Calculated properties

We ran r²SCAN+U on CrZnF6 in R-3, rhombohedral (element: Zn) and found that its mean binding energy of the Zn is 7.01 eV per atom, its mean voltage for removing all the Zn is 3.50 V, its swelling with the Zn, against the emptied crystal is 3.9 % and its energy above rivals with all the Zn removed is -52 meV per atom.